Computed values

formula & symmetry & system & functional & remark & hole conductivity effective mass (directional harmonic mean) [m0] \\
\hline
monoclinic C₁₆H₂₈CuN₂O₂ & C2/c & (100) biaxial strain, ε = -1.5% & HSE06+D3 & doubtful & 5.359 \\
Be2Ge2P3Sb & C2 & - & DFT (PBEsol) & doubtful: the gap is so narrow that the bands may be inverted & 0.195 \\
cubic Cs₂SiH₆ & Fm3̄m & +2% strain applied along the [001] axis & HSE06 hybrid DFT & doubtful & 1.916 \\
KBrCl6 & C2/m & - & r2SCAN meta-GGA & doubtful & 1.121 \\